* BiNbO₆Sr₂ (P4/mmm, #123): DFT (PBEsol) density of states within about 0.2 eV of the Fermi level 0.139 states/eV per atom
* InGa2PAs2 (Imm2), -2% biaxial strain in the (001) plane: DFT (PBEsol) longest distance from Ga to its first shell of neighbours 2.444 Å, strain normal to the (001) plane 1.895 %
* O₈Si₃Zr (P3, #143), under 1.5 GPa: DFT (r2SCAN) computed smallest direct gap 5.808 eV
* monoclinic AlGaO₃: DFT (PBEsol) hole mass (harmonic mean over directions) 4.088 m_e